Simulation summary

r2SCAN with HSE06 band edges run on YScO3 in Ibca, F on O's site, site 16f at 0.11 0.15 0.87 finished: unpaired electrons (charge +1) = 0.00, unpaired electrons (charge 0) = 1, unpaired electrons (charge -1) = 0.00